Task: estimate the PBEsol+DMFT result for A15 V3Sn (Pm-3n).
Answer: largest lasting magnetic moment of any d shell in the paramagnetic regime 0.406 μ_B, maximum instantaneous local moment of a d shell 1.961 μ_B and effective mass enhancement 1.432

Q: What does PBEsol+DMFT give for monoclinic HfTiCSi (Pm, #6)?
A: The largest lasting magnetic moment of any d shell in the paramagnetic regime is 0.076 μ_B, the maximum instantaneous local moment of a d shell is 1.568 μ_B and the effective mass enhancement is 1.070.

Q: What does PBEsol+DMFT give for WRu2In (Fm-3m)?
A: The largest lasting magnetic moment of any d shell in the paramagnetic regime is 0.215 μ_B, the maximum instantaneous local moment of a d shell is 1.504 μ_B and the effective mass enhancement is 1.196.

Q: What does PBEsol+DMFT give for B2 VFe?
A: The largest lasting magnetic moment of any d shell in the paramagnetic regime is 0.749 μ_B, the maximum instantaneous local moment of a d shell is 1.878 μ_B and the effective mass enhancement is 1.902.